Simulation summary

PBE+D3(BJ) gives ZrS2 (zirconium(IV) sulfide) in P-3m1 ((0001) biaxial strain, ε = -1.5%) a unit cell dimension a of 3.579 Å, a cell length c of 5.748 Å, a D_calc of 4.045 g/cm³, an avg. NN distance rNN of 2.546 Å, a distance from sulfur to the closest atom in its first coordination shell of 2.546 Å and a longest center-to-vertex distance in the S coordination polyhedron of 2.546 Å. Experiment gives unstrained ZrS2 (CdI2 type, P-3m1) a = 3.68, c = 5.85 Å. Experiment gives unstrained ZrS2 (hexagonal, P-3m1) a density of 3.82 g/cm³ (theoretical density).